Calculated properties

[PBEsol on rescaled r2SCAN geometries] cubic Mo3Si (Pm-3n), B at an interstitial site (B(i)), P_B2H6 = P_H2 = 1 bar, solid solution only, compounds not considered (remark: not checked against measurements): log10 of the boron solubility (atoms per host atom) at 100 °C = -38.3, log10 of the boron solubility (atoms per host atom) at 400 °C = -18.6, log10 of the boron solubility (atoms per host atom) at 800 °C = -9.3